amorphous In-Ga-Zn oxide (In:Ga:Zn = 4:2:3), O atom (bonded to 3 In and 1 Zn; 3.93 Å from the defect) at interstitial H (charge +1; as a hydroxyl; nearest metals Ga at 2.4 Å, In at 2.7 Å, Ga at 2.8 Å, In at 2.8 Å and In at 2.8 Å) | r²SCAN (remark: not checked against measurements; a learned potential made the glass; without the cell's charged background, about 0.2 eV higher per unit of positive charge; with the core hole its sign may differ) | O 1s binding energy shift in the initial-state approximation, relative to the O mean in the pristine film: -0.23 eV | change in the atom's initial-state O 1s binding energy on introducing the defect: 0.10 eV
bare TiN(100) slab, reaction Ru(EtCp)2 → C14H17Ru* + H* (by C-H scission, on the surface's metal atoms; Ru(EtCp)2 = bis(ethylcyclopentadienyl)ruthenium) at a full inhibitor layer of dichlorodimethylsilane (bound by SiMe2Cl2 → SiC2H6Cl* + Cl*; 1.7 per nm²), less one molecule per cell,, surface cell area 1.78 nm², p = 10 Pa | transition-state theory on optB88-vdW//r2SCAN+rVV10 (remark: not checked against measurements; assumes that the H is carried off; from a constrained structure, not a true saddle; its electronic state is in doubt; other bonds change too; with estimated vibrations) | log10 of the net rate per site in s⁻¹ at 150 °C, ignoring competing reactions: 1.4 | log10 of the net rate per site in s⁻¹ at 250 °C, ignoring competing reactions: 2.9 | log10 of the net rate per site in s⁻¹ at 350 °C, ignoring competing reactions: 2.4
one added water molecule (whole or as two hydroxyls) in amorphous In-Zn oxide (In:Zn = 1:2), at a site beside a void where it rests at charge 0 as two hydroxyls, with O bonded to Zn at 1.95 Å, In at 2.19 Å, Zn at 2.29 Å, and O bonded to Zn at 1.96 Å, Zn at 1.98 Å, Zn at 2.46 Å, Fermi level at the conduction band minimum, against water vapour | HISS (remark: a learned potential made the glass; not checked against measurements, and a related check on crystals missed; without dispersion; one site in one model) | E$_{form}$, charge state 0: -1.02 eV
monoclinic gallium oxide, $\mathrm{N_{i}}$ center, total magnetic moment 1 μB for q = 0 and 0 μB for q = -1, metastable configuration at q = -1 | HISS (remark: such values missed their lab check) | relaxation energy in charge state 0, from the equilibrium geometry of charge state -1: 1.45 eV | Huang–Rhys factor S for relaxation in charge state 0 from the geometry of charge state -1: 43 | energy of the effective phonon mode at charge 0, 1D configuration coordinate for the 0/-1 transition: 29 meV | relaxation energy in charge state -1, from the equilibrium geometry of charge state 0: 1.50 eV | Huang–Rhys factor S for relaxation in charge state -1 from the geometry of charge state 0: 39 | energy of the effective phonon mode at charge -1, 1D configuration coordinate for the 0/-1 transition: 34 meV
oxygen–selenium neutral-atom pair in isolation, lowest state identified, atoms colliding head-on, vs. initial relative kinetic energy | scalar-relativistic ωB97M-V (remark: not checked against measurements) | minimum interatomic separation R$_{min}$ in a collision at 1 eV: 1.289 Å | minimum interatomic separation R$_{min}$ in a collision at 3 eV: 1.249 Å | minimum interatomic separation R$_{min}$ in a collision at 10 eV: 1.157 Å | minimum interatomic separation R$_{min}$ in a collision at 30 eV: 1.021 Å | minimum interatomic separation R$_{min}$ in a collision at 100 eV: 0.825 Å | minimum interatomic separation R$_{min}$ in a collision at 300 eV: 0.614 Å
amorphous Al$_{2}$O$_{3}$ film on amorphous SiO$_{2}$, Si atom (bonded to 4 O at 1.58 to 1.81 Å; 2.8 Å from the defect's centre; 0.4 Å into the amorphous SiO2 from the interface) at an O vacancy (charge +2; 1.7 Å into the amorphous SiO2 from the interface) in a stack | r2SCAN ΔSCF on HSE06 geometries (remark: atoms' shifts narrowly missed their lab check; one small model of the interface; atoms move off their sites; not converged with the cell's size; the frozen core made Si's shifts 12% too large in test molecules) | E$_{B}$ − ⟨E$_{B}$⟩ for Si 2p (average taken inside the amorphous SiO$_{2}$ without the defect): 1.06 eV
Si(110) covered with hydrogen except at the reacting site, band of the symmetric C-H stretch of CH3 bonded to Si (one mode per cell) at the reacting site before the step SiH2CH3* → SiH* + CH4(g) (at two bonded surface atoms (Si-SiH2CH3 and Si-H)), in-plane cell area of 1.3 nm² | r2SCAN+rVV10 | band position (harmonic approximation): 3024 1/cm | anharmonic frequency (Morse estimate): 2896 1/cm | ω$_{harm}$ (D in place of H): 2171 1/cm
bare Mo(110), surface Mo atom (bonded to 10 Mo, and to Co of the adsorbate; 0.1 Å above the adsorbate-free surface's top heavy atom) beside the adsorbed product of the step CoCp(CO)2 → Co(C5H5)(CO)* + CO*, coverage 0.89 per nm² | RPBE ΔSCF on r2SCAN+rVV10 geometries (remark: its lab check passed, but had no case like this; the product may have lower forms) | E$_{B}$(Mo 3d5/2) (E$_{F}$ = 0, calibrated to one experimental line): 227.87 eV | Mo 3d5/2 binding energy shift relative to the substrate peak: -0.03 eV